| compound | symmetry | system | theory | remark | result |
|---|---|---|---|---|---|
| fluorinated monoclinic HfO$_{2}$($\bar{1}$11) surface with 18.3 F atoms per nm² | - | one impact of a neutral 50 eV Ne atom, incident along the surface normal, aim point 0.1 Å from the topmost Hf, trajectory 0.54 Å from F (1.8 Å above the top) and 0.10 Å from a top Hf, T = 0 K | r²SCAN molecular dynamics | one trajectory, not a mean | kinetic energy of the atoms that stay (at the run's end, after 281 fs) 9.75 eV; gain in potential energy (at the run's end, after 281 fs) 17.02 eV; energy carried off by the damping that stands for the surrounding solid (at the run's end, after 281 fs) 9.80 eV |
| non-crystalline In–Ga–Zn oxide with [In]:[Ga]:[Zn] = 2:3:1 | - | Ga atom (bonded to 4 O; 3.73 Å from the defect) at an O vacancy (charge 0; the missing O was bonded to 1 In and 2 Ga; nearest metals Ga at 1.5 Å, In at 1.9 Å, Ga at 2.4 Å, Ga at 3.3 Å and Ga at 3.7 Å) | r²SCAN | such values missed their lab check; a learned potential made the glass | quadrupole coupling C_Q of ⁷¹Ga 16.5 MHz; field-gradient asymmetry η 0.62 |
| SiH$_{2}$I$_{2}$(ads) on clean Pd(111) | - | coverage 0.95 per nm², reacted: split into SiH (on Pd), H (on Pd) and 2 × I (on Pd), 1 Si-H and 2 I-Si bonds opened | r²SCAN+rVV10 | - | nonlocal dispersion term of the adsorption energy -0.82 eV |
| Ga-Zn-O in the amorphous phase (Ga:Zn at. ratio 5:1) | - | O atom (bonded to 4 Ga; 3.10 Å from the defect) at interstitial H (charge -1; as H on metal; nearest metals Ga at 1.6 Å, Ga at 1.7 Å, Ga at 2.8 Å, Ga at 3.0 Å and Ga at 3.1 Å) | HSE06 on r²SCAN geometries | such values missed their lab check; a learned potential made the glass; usually not the lowest form at this charge | quadrupole coupling C_Q of ¹⁷O -1.44 MHz |
| non-crystalline In–Ga–Zn oxide with [In]:[Ga]:[Zn] = 3:2:1 | - | Ga atom (neighbours O at 1.82, 1.82 and 1.86 Å; H at 1.58 Å; nearest metal In at 2.90 Å; 1.58 Å from the defect) at an O vacancy holding two H (charge 0; as two H on metals; the missing O was bonded to 2 In and 1 Ga; nearest metals Ga at 2.0 Å, In at 2.0 Å, In at 2.2 Å, Ga at 3.2 Å and Ga at 3.4 Å) | HSE06 on r²SCAN geometries | such values missed their lab check; a learned potential made the glass | quadrupole coupling C_Q of ⁷¹Ga -4.8 MHz; field-gradient asymmetry η 0.61 |
| a 3-atom Mn cluster on bare GaAs(110) | - | lowest flat-lying form | r²SCAN+rVV10 | may include a change of the surface itself | shortest Mn-Mn distance within the cluster 2.77 Å; shortest distance to a surface As atom 2.52 Å; net Bader charge on the cluster 1.89 e; net Hirshfeld spin moment on the cluster 4.5 μB; adhesion energy against the free cluster frozen in this shape (positive if bound) 5.90 eV |
| unpassivated (010) face of β-Ga$_{2}$O$_{3}$ | - | ordered monolayer of the carboxylic acid C5H10O2 (R-COOH → RCOO* + H*, R = butyl, H* on a surface anion) | BEEF-vdW on rev-vdW-DF2 geometries | this kind of calculation missed its lab check | packing density with the lowest energy per molecule (out of 1.46, 2.91 and 4.37) 1.46 molecules/nm² |
| Sb_Se point defect in suspended monolayer GaSe | - | - | r²SCAN+rVV10 | not checked against measurements | formation energy when neutral (from solid Sb and solid Se) 2.38 eV |
| SiH$_{2}$I$_{2}$* dissociation to SiH$_{2}$I* + I* over Si-precovered, Si-terminated NbSi$_{2}$(10$\bar{1}$2) (13.7 adatoms/nm²) | - | cell cross-section 1.53 nm^2 | rev-vdW-DF2 | not checked against measurements; the surface itself rearranges; the layer has a lower arrangement that the search missed | reaction energy (each species adsorbed separately) -1.09 eV |
| clean MgO(100) | - | ordered monolayer of the amine C6H7N (R-NH2 → RNH2*, R = phenyl), packing density 4.55 molecules/nm², 2 per supercell | BEEF-vdW on rev-vdW-DF2 geometries | this kind of calculation missed its lab check; such changes were mostly too negative; not every molecule is bonded to the surface | change in work function on coating (the step in the vacuum level, with no band bending) -0.44 eV |
| GaAl3P4 | P-43m | interstitial Pd, an ordered alloy, in the growth that favours it most, with chemical potentials relative to the elements of -0.74 eV for Pd | r²SCAN with HSE06 band edges | a lower state may be missing; not checked against measurements | formation energy with Fermi level at valence band top (charge +2) 1.41 eV; formation energy with Fermi level at valence band top (charge +1) 1.50 eV; formation energy with Fermi level at valence band top (charge 0) 1.61 eV; formation energy with Fermi level in mid gap 1.61 eV |
| amorphous In-Zn oxide (In:Zn = 1:2) | - | O atom (neighbours Zn at 1.97 Å (which has 4 O), Zn at 1.98 Å (4 O), Zn at 2.02 Å (4 O), In at 2.16 Å (6 O)), defect-free, quenched sample 3, 1 eV broadening, energy scale calibrated to ZnO's measured peak | r²SCAN with half a core hole | not checked against measurements; a learned potential made the glass | peak cross-section of the O K-edge absorption (1st of 3 peaks) 1.04 Mb; peak cross-section of the O K-edge absorption (2nd of 3 peaks) 1.01 Mb; peak cross-section of the O K-edge absorption (3rd of 3 peaks) 0.47 Mb |